At the optB88-vdW level, PbSiGe2 (P-4m2) shows a density of states within about 0.4 eV of the Fermi energy of 0.126 states/eV per atom. At the DFT (PBE) level, NbWS4 (#187) shows a density of states within about 0.4 eV of the Fermi energy of 0.361 states/eV per atom. According to DFT (PBEsol), TiNbCu4 (#38) has a length of lattice vector a of 4.355 Å, a cell parameter along the b axis of 8.091 Å, a lattice parameter c of 4.526 Å, a calculated density of 8.224 g/cm³, a mean distance to the closest neighbouring atom of 2.567 Å and a shortest nearest-neighbor distance of 2.550 Å. According to PBEsol+D3(BJ), the (110) surface of LiI (Fm-3m) (8.5 Å film) has a valence band maximum below the vacuum level of 5.72 eV. In experiments on LiI (Fm-3m), the ionisation energy is 7.3 eV (photoemission threshold). According to DFT (PBE), a neutral Se vacancy (next to 3 Bi and 3 In) in a sheet of BiInSe3 (35-atom cell) has a theoretical widest gap in the density of states around EF of 0.758 eV and a theoretical energy gap between occupied and unoccupied states of 0.758 eV. According to PW91, ordered EuSe0.75S0.25 (#221) (remark: doubtful) has a density of states within about 0.4 eV of the Fermi energy of 0.820 states/eV per atom and a degree of spin polarisation around EF of 80.97 %. At the PBE+D3(BJ) level, a 2D slab of WMoS2Se2 (#8) (2-layer stack) shows a cleavage energy Ecl of 0.56 J/m². At the DFT (PBEsol) level, a delta′-Ti2N(001) slab (11.0 Å thin film) shows a mean distance to the closest neighbouring atom of 2.037 Å, a z_max − z_min of the slab's atomic positions of 9.008 Å and a shortest nearest-neighbor distance of 2.001 Å. According to PET-OMat-S (machine-learned potential), PdNiGeSi (#31) has a V/N of 14.4 Å3/atom. At the optB86b-vdW level, a PdSeS(100) slab (#29) (11.4 Å thin film) shows a vacuum work function of 5.25 eV. At the DFT-LDA level, PdNi3 (#123) (remark: doubtful: the average over energy may be far from the value at the Fermi level itself, and can even change the other way) shows a degree of spin polarisation around EF of -61.94 %. According to DFT (PBEsol), a neutral vacant tellurium site (Va_Te) (site 5 of 6) in ordered Cd0.5Hg0.5Te (#8) (36-atom supercell) has a mean outward relaxation of the nearest neighbours around the defect of -0.229 Å and a maximum atomic displacement in the host lattice of 2.389 Å. At the DFT (PBEsol) level, Li substituting for Mg in a sheet of MgH2O2 (1 in 7) shows a length of lattice vector a of 3.126 Å, an out-of-plane distance between the outermost atoms of 4.049 Å, an average distance from the impurity site to the 6 nearest atoms of 2.142 Å and a relative change in area per atom of -0.752 %. According to PET-OMat-S (machine-learned potential), a MnNbO4(100) slab (#119) (7.9 Å thin film) has a surface energy σ of 0.36 J/m². At the DFT (PBEsol) level, an ordered AlP0.2As0.8(100) slab (#119) (6.0 Å thin film) shows a mean distance to the closest neighbouring atom of 2.419 Å, a z_max − z_min of the slab's atomic positions of 4.477 Å and a shortest nearest-neighbor distance of 2.351 Å. According to LAK, a rocksalt YN(001) slab (#225) (9.7 Å thin film) has a valence band maximum below the vacuum level of 3.41 eV. According to r2SCAN meta-GGA, a Zn4Se2TeS(100) slab (#121) (11.4 Å thin film) has a mean distance to the closest neighbouring atom of 2.349 Å, a z_max − z_min of the slab's atomic positions of 9.261 Å and a shortest nearest-neighbor distance of 2.191 Å. According to rev-vdW-DF2, a sheet of NiSO (R3m) (2 layers) (remark: doubtful) has a vacuum work function of 5.60 eV. According to r2SCAN meta-GGA, a slab cut parallel to the (110) plane of InP (≈8 Å thick, P → N substitution at the outermost P sites) has a valence band maximum below the vacuum level of 4.96 eV. According to DFT (PBE), In4GaAs2Sb3 (#8) has a length of lattice vector a of 7.816 Å, a cell parameter along the b axis of 4.514 Å and a lattice parameter c of 18.66 Å. At the DFT (PBEsol) level, a CoPt2Ni(110) slab (#47) (8.6 Å thin film) shows a density of states within about 0.2 eV of the Fermi energy of 1.215 states/eV per atom, a degree of spin polarisation around EF of -55.24 % and a maximum atom-resolved spin moment of 1.954 μB. At the DFT (PBE) level, fluorine on the carbon site (F_C) in Si7C (#215) (1 out of 4) shows a density of states within about 0.4 eV of the Fermi energy of 0.180 states/eV per atom. According to DFT (PBE), Y2ScAlN4 (#160) has a Hill-averaged shear modulus GH of 101.0 GPa, a VRH Young's modulus of 254.9 GPa, a C11 of 318.7 GPa, a C12 of 125.6 GPa and a C13 of 85.96 GPa. According to DFT (PBEsol), Pb3S2Se (#164) has a V/N of 26.5 Å3/atom.